Computed values

According to r2SCAN ΔSCF on r2SCAN+rVV10 geometries, a C atom (in C13H17HfO; bonded to 3 H and C; C-C 1.49 Å) of reacted Hf(MeCp)2Me(OMe) (split into C13H17HfO (on Ru) and CH3 (on Ru)) on bare Ru(0001) surface (coverage = 0.63/nm2) (remark: not checked against measurements; other products may be lower) has a core-level C 1s binding-energy shift (relative to C bonded to 3 H and C in gaseous Hf(MeCp)2Me(OMe), after adding the adsorbate-free surface's work function) of -0.55 eV, an initial-state part of the C 1s shift (relative to C bonded to 3 H and C in gaseous Hf(MeCp)2Me(OMe), after adding the adsorbate-free surface's work function) of 1.45 eV and a final-state (screening) part of the C 1s shift (relative to C bonded to 3 H and C in gaseous Hf(MeCp)2Me(OMe), after adding the adsorbate-free surface's work function) of -2.00 eV.